DFT results

formula & system & functional & remark & initial-state contribution to the Ga 1s binding energy shift from the average over Ga atoms in the defect-free film [eV] & initial-state Ga 1s core-level binding energy shift relative to the same atom in the defect-free structure [eV] \\
\hline
a-InGaZnO$_{4}$ model prepared by cooling at 270 K/ps & Ga atom (bonded to 5 O; 3.53 Å from the defect) at an O vacancy (charge +2; the missing O was bonded to 3 In; nearest metals In at 2.3 Å, In at 2.5 Å, In at 2.7 Å, In at 3.2 Å and Ga at 3.5 Å) & r2SCAN & not checked against measurements; a learned potential made the glass; without the cell's charged background, about 0.2 eV higher per unit of positive charge; with the core hole its sign may differ & -0.23 & -0.12 \\